formula	space group	method	result
orthorhombic Ba2CaAl	Imm2	r2SCAN	net spin moment 0.01 Bohr magnetons per atom
Rb6Au2OF	R-3m	r2SCAN+rVV10	interband part of Im ε(ω) at a photon energy of 0.5 eV 19; interband part of Im ε(ω) at a photon energy of 0.75 eV 5.3; interband part of Im ε(ω) at a photon energy of 1 eV 2.4; interband part of Im ε(ω) at a photon energy of 1.25 eV 1.2; interband part of Im ε(ω) at a photon energy of 1.5 eV 0.74; interband part of Im ε(ω) at a photon energy of 2 eV 1.1
orthorhombic Y3Ir4Sn4	Immm	r2SCAN	DOS at the Fermi level (SOC included) 0.52 per eV per atom
BaFe2Si2	I4/mmm	r2SCAN	distance between the nearest iron and silicon atoms 2.31 Å; distance between the nearest barium and silicon atoms 3.53 Å